DFT results

Zr5NiSb9 (P4/n), (001) surface / PET-MAD, on structures that it relaxed and DFT didn't (remark: on (001), next to Zr) / barrier to splitting gaseous H2 by a learned potential, which relaxed the structures 0.69 eV / barrier to splitting adsorbed H2 by a learned potential, which relaxed the structures 0.89 eV / transition-state energy for splitting H2 by a learned potential, which relaxed the structures 0.69 eV
Cr<sub>2</sub>V<sub>3</sub>O<sub>12</sub> (chromium vanadium oxide) (Pbcn), (001) facet / PET-MAD, on structures that it relaxed and DFT didn't (remark: on (001), next to O) / barrier to splitting gaseous H2 by a learned potential, which relaxed the structures 1.538 eV / barrier to splitting adsorbed H2 by a learned potential, which relaxed the structures 1.59 eV / transition-state energy for splitting H2 by a learned potential, which relaxed the structures 1.54 eV / energy of H2's fragments side by side by a learned potential, which relaxed the structures 0.18 eV
VMn3P4 (Pm), (101) surface / PET-MAD, on structures that it relaxed and DFT didn't (remark: on the second side of (101), with the saddle 0.52 eV below the gas) / barrier to splitting gaseous H2 by a learned potential, which relaxed the structures 0.00 eV
Ba<sub>2</sub>CoO<sub>4</sub> (barium cobalt oxide) (Pnma), (001) facet / PET-MAD, on structures that it relaxed and DFT didn't (remark: on (001), next to Ba and O) / barrier to splitting gaseous H2 by a learned potential, which relaxed the structures 0.983 eV / barrier to splitting adsorbed H2 by a learned potential, which relaxed the structures 1.09 eV / transition-state energy for splitting H2 by a learned potential, which relaxed the structures 0.98 eV
Ni<sub>5</sub>Be<sub>4</sub>Zn intermetallic (P4/mmm), (001) facet / PET-MAD, on structures that it relaxed and DFT didn't (remark: on (001), nearest to Ni) / barrier to splitting gaseous H2 by a learned potential, which relaxed the structures 0.48 eV / transition-state energy for splitting H2 by a learned potential, which relaxed the structures 0.48 eV
(100)-oriented cubic TiS<sub>2</sub> surface (Fd-3m) / PET-MAD, on structures that it relaxed and DFT didn't (remark: on (100), nearest to S and Ti) / barrier to splitting gaseous H2 by a learned potential, which relaxed the structures 0.77 eV / barrier to splitting adsorbed H2 by a learned potential, which relaxed the structures 0.83 eV / transition-state energy for splitting H2 by a learned potential, which relaxed the structures 0.77 eV / energy of H2's fragments side by side by a learned potential, which relaxed the structures 0.68 eV
(110)-oriented B2 IrGa surface / PET-MAD, on structures that it relaxed and DFT didn't (remark: on (110)) / barrier to splitting gaseous H2 by a learned potential, which relaxed the structures 0.00 eV
Pt<sub>2</sub>AuIn<sub>4</sub> intermetallic (R-3m), (10-11) facet / PET-MAD, on structures that it relaxed and DFT didn't (remark: on (10−11), next to Pt) / barrier to splitting gaseous H2 by a learned potential, which relaxed the structures 0.346 eV / transition-state energy for splitting H2 by a learned potential, which relaxed the structures 0.35 eV